DFT results

- Ca₃AlN₃ (#14): r²SCAN with HSE06 band edges p-type limit of EF − EV 0.57 eV, n-type doping limit below the CBM 0.98 eV